At the PBE0-D3(BJ)//ωB97X-D3(BJ) level, the gas-phase dissociative ionization e⁻ + SiMe(NC4H8) → Si(NC4H8) + CH3⁺ + 2 e⁻ (ligand: pyrrolidino) (remark: not checked against measurements) shows a thermochemical threshold energy at 0 K of 12.99 eV.

According to transition-state theory on optB88-vdW//r2SCAN+rVV10, the reaction Mo(PhEt)2 → C16H19Mo* + H* (by C-H scission, on the surface's metal atoms; Mo(PhEt)2 = bis(ethylbenzene)molybdenum) at a full inhibitor layer of butylphosphonic acid (bound by BuPO3H2 → PC4H10O3* + ½ H2; 5.6 per nm²), less one molecule per cell, on pristine (100) surface of TiN (at a gas pressure of 10 Pa, in a 1.78 nm² simulation cell) (remark: not checked against measurements; from a constrained structure, not a true saddle; its electronic state is in doubt; the final products' energy is unknown; with estimated vibrations) has a log10 of the net rate per site in s⁻¹, ignoring competing reactions (150 °C) of -31.2, a log10 of the net rate per site in s⁻¹, ignoring competing reactions (250 °C) of -25.6 and a log10 of the net rate per site in s⁻¹, ignoring competing reactions (350 °C) of -21.8.

According to B2GP-PLYP-D3(BJ)//ωB97X-D3(BJ), the gas-phase dissociation BH2(OiPr) → BH2 + OiPr (remark: not checked against measurements) has a bond dissociation energy at 0 K of 6.04 eV.

At the r2SCAN+rVV10 level, wurtzite-type Al0.67Sc0.33N doped with magnesium on 2.08% of the cation sites and oxygen on 2.08% of the anion sites (no applied stress, one SQS realization with cell contents Al31Sc16MgN47O) shows an effective coordination number of N of 3.8, a mean bond length of N of 1.947 Å, an effective coordination number of O of 3.6 and a mean bond length of O of 1.985 Å.

At the ωB97M-V//ωB97X-D3(BJ) level, gaseous IrCl(OH)⁺ (singlet, cation of: chloro(hydroxo)iridium) (remark: a ground state's spin is unsure; spin-contaminated) shows an electronic energy of the triplet relative to the singlet of 0.03 eV and an electronic energy of the quintet relative to the singlet of 0.04 eV.

At the r2SCAN+rVV10 level, wurtzite AlN alloyed with Zn and Ge at 8.33% and 8.33% of the cation sites, respectively (no applied stress, one SQS realization with cell contents Al40Zn4Ge4N48) shows a longitudinal sound speed along c at open circuit of 10.28 km/s.

At the PBE0-D3(BJ) level, the gas-phase reaction Ga(NH2)(NMe2)2 → Ga(NMe2)2 + NH2 (remark: not checked against measurements) shows a bond dissociation enthalpy at 298 K of 355.6 kJ/mol and a reaction entropy at 298 K and 1 bar of 161 J/(mol K).

At the harmonic transition-state theory on RPBE//rev-vdW-DF2 level, the dissociation of adsorbed CH3CH into adsorbed CH2CH and H on Ru(10-15) shows a log10 of the forward rate constant in s⁻¹ (200 °C) of 9.6, a log10 of the forward rate constant in s⁻¹ (300 °C) of 10.1, a log10 of the forward rate constant in s⁻¹ (400 °C) of 10.4 and a log10 of the backward rate constant in s⁻¹ (300 °C, per site at unit coverages) of 9.7.

According to r2SCAN on HSE06 geometries, a Ga–N defect pair (Ga_Zn–N_O) in monoclinic InGaZnO4 in P2/m, no. 10 (Ga and Zn ordered in rows, charge +1, spin 1/2, on the O site with 2 Ga and 2 Zn at a mean 2.03 Å, about Cs symmetry, nucleus: O with 2 Ga at 1.89 to 2.17 Å and 2 Zn at 1.96 to 1.99 Å, 2.79 Å from the atom with the most spin, mean of 2 alike) (remark: the sign means little, as η is near 1) has a quadrupole coupling eQVzz/h of ¹⁷O of 2.52 MHz.

At the LAK level, MgIn in P4/mmm (r2SCAN structure) shows a mean Fermi velocity of 15.4 ×10⁵ m/s.

According to LAK with a full core hole on r2SCAN geometries, an O atom (neighbours In at 2.05 Å (which has 5 O), In at 2.09 Å (5 O), In at 2.18 Å (6 O); 2.54 Å from the defect) at an O vacancy (charge 0; the missing O was bonded to 4 In; nearest metals In at 1.9 Å, In at 2.1 Å, In at 2.2 Å, In at 2.4 Å and Zn at 3.5 Å) in amorphous In-Zn-O with In:Zn = 1:1 (broadening of 1 eV, energy axis shifted so the ZnO peak matches experiment) (remark: such values missed their lab check; a learned potential made the glass; it may ionize in a larger cell) has an onset of the O K-edge absorption (where the cross-section reaches 0.25 Mb) of 531.25 eV, a centroid of the O K-edge absorption (over 528 to 548 eV) of 538.21 eV, a peak energy of the O K-edge absorption (1st of 2 peaks) of 532.7 eV and a peak energy of the O K-edge absorption (2nd of 2 peaks) of 537.2 eV.

According to r2SCAN + T-matrix and Boltzmann transport, a La dopant on a Si site (La_Si) in 3C-SiC (charge-neutral paramagnetic centers with 1 unpaired electron, N_def = 1×10^20 cm^-3) (remark: this method missed its lab check; leaves out scattering by the defect's spin or reorientation; may not be converged in the phonon mesh) has a lattice thermal conductivity at 300 K (free paths limited by boundaries to 20 nm) of 29.6 W/(m K), a lattice thermal conductivity at 300 K (free paths limited by boundaries to 100 nm) of 63.3 W/(m K) and a lattice thermal conductivity at 300 K (free paths limited by boundaries to 1000 nm) of 94.2 W/(m K).

At the DFT (LDA) level, polar orthorhombic (space group No. 29) ZrO2 with Sn on 3.12% of cation sites and uncompensated V_O on 1.56% of the O sublattice (σ = 0, Zr31SnO63 SQS (one configuration), homogeneous P reversal through Pbcm, O anions traversing the metal planes) (remark: the same calculation in r2SCAN+rVV10 missed its lab check; real films switch at far lower fields) shows an intrinsic coercive field from the path's steepest slope (forward) of 13.2 MV/cm and an intrinsic coercive field from the path's steepest slope (backward) of 13.1 MV/cm.

According to DFT-PBEsol, a N–H defect pair (N_Ge–H_i) in Ge-I (exp. lattice, q = 0, C3v) has a bond length H-N (at the defect, 64-site cell, one k-point) of 1.071 Å.

At the HISS level, a Se-vacancy complex (Se_Si–Vac_Si) in diamond cubic Si (net magnetization 2 μB (q = 0), 1 μB (q = -1)) (remark: the spin is unsure; such values missed their lab check) shows an emission width at 0 K (hole capture at charge -1) of 0.16 eV.

According to transition-state theory on HSE06-D3(BJ)//r2SCAN+rVV10, tricarbonyl(trimethylenemethane)ruthenium adsorbed on a full inhibitor layer of 3-hexyne (bound by hexyne + H* → C6H11*; 2.7 per nm²), less one molecule per cell, on amorphous MoO3 with 4.1 OH per nm² (a model of molybdenum's native oxide) (1.46 nm² cell) (remark: not checked against measurements; one patch of a glass that a learned potential made; with estimated vibrations) has a Arrhenius activation energy of molecular desorption (250 °C) of 0.71 eV, a log10 of the rate constant of molecular desorption in s⁻¹ (150 °C) of 9.1, a log10 of the rate constant of molecular desorption in s⁻¹ (250 °C) of 10.8 and a log10 of the rate constant of molecular desorption in s⁻¹ (350 °C) of 11.8.

At the rev-vdW-DF2 level, a supported Ti_6 cluster on 1L HfS2 (1T polytype) (most stable configuration found, no reaction with the surface) (remark: the same calculation in r2SCAN+rVV10 missed its lab check) shows a binding energy per atom against isolated adatoms (positive if bound) of -0.12 eV, an energy to detach one atom as an isolated adatom of 0.05 eV, an energy per atom relative to the bulk metal of 0.81 eV, a binding energy per atom against free atoms (positive if bound) of 4.57 eV, an energy to split into adsorbed clusters of 4 and 2 atoms of 0.32 eV and an energy to split into adsorbed clusters of 3 and 3 atoms of -0.55 eV.

According to RPBE//rev-vdW-DF2, AlH2(EtCp) adsorbed on Al/Co-terminated CoAl(110) (remark: the same calculation in rev-vdW-DF2 missed its lab check on binding energies; some starts fell apart, so it may be short-lived) has a harmonic free energy of adsorption at 10 Pa (200 °C) of -0.42 eV, a harmonic free energy of adsorption at 10 Pa (300 °C) of -0.10 eV and a harmonic free energy of adsorption at 10 Pa (400 °C) of 0.23 eV.

At the PBEsol + defect scattering theory level, a Pt dopant on a W site (Pt_W) in tetragonal WSi2 in I4/mmm, no. 139 (remark: not checked against measurements; only the initial slope, as a whole at.% may add far less) shows a residual resistivity in the dilute limit (averaged over directions) of 105 μΩ cm per at.%.

At the DFT-r2SCAN level, O trapped at a vacancy of Si in Ni3Si in Pm-3m (O next to 4 Ni) shows a vibrational energy ħω of O in the fixed host (lowest of three modes) of 41 meV, a vibrational energy ħω of O in the fixed host (middle of three modes) of 46 meV and a vibrational energy ħω of O in the fixed host (highest of three modes) of 46 meV.

At the DFT-r2SCAN level, t-phase (P42/nmc) HfO2 with Y and Sc dopants on 6.25% and 6.25% of the cation sites and compensating vacancies on 3.12% of the O sublattice (no applied stress, one SQS realization with cell contents Hf28Y2Sc2O62) (remark: not checked against measurements; the tetragonal cell is distorted, and is tetragonal only on average) shows a shortest edge of the pseudocubic cell of 5.102 Å, a middle edge of the pseudocubic cell of 5.106 Å and a longest edge of the pseudocubic cell of 5.138 Å.

At the LC-ωPBE-D3(BJ)/SMD//B3LYP-D4 level, the cleavage of the Si–O bond by HCl in water for the Si(OH)3-OSi(OH)3 cluster model of SiO2 (microsolvated by 3 additional H2O, c(preassociated etchant) = 1 mol/L, associative path) (remark: this method missed its lab check; the change with temperature is unreliable) shows a log10 of the Eyring rate per bond in s⁻¹ (80 °C, 1 mol/L of preassociated etchant) of -0.7.

At the r2SCAN on HSE06 geometries level, a C–H defect pair (C_i–H_i) in diamond (C) (charge 0, spin 1/2, about Cs symmetry, nucleus: C with 1 H at 1.01 Å and 3 C at 1.32 to 1.44 Å, part of the defect, 1.32 Å from the atom with the most spin) shows a net spin on the atom (in its Voronoi cell) of -0.002 electrons.

At the r2SCAN+rVV10 level, the etch step (*O)3TiF + H2O(g) → (*O)2TiF(OH)···*OH (H2O adding across the Ti-O back bond; Ti in place of the reacting Si atom) on α-cristobalite SiO2(101) slab terminated by 4.9 single Si–OH groups per nm² of surface (cell area 1.63 nm²) (remark: this method missed its lab check on barriers) shows an activation barrier (from the adsorbed state) of 0.70 eV, a transition-state energy (relative to the separated reactants) of -0.04 eV and a reverse barrier of 0.19 eV.